Calculated properties

| formula | system | theory | remark | XPS chemical shift ΔEb of the Zn 2p level relative to its mean in the defect-free film [eV] |
|---|---|---|---|---|
| a-InGaZnO4 at a low density of 5.24 g/cm³ | Zn atom (neighbours O at 1.99, 2.02, 2.06, 2.07 and 2.19 Å; nearest metal Ga at 2.63 Å), undefected host, quenched structure no. 5 | LAK ΔSCF on r2SCAN geometries | not checked against measurements; a learned potential made the glass | -0.02 |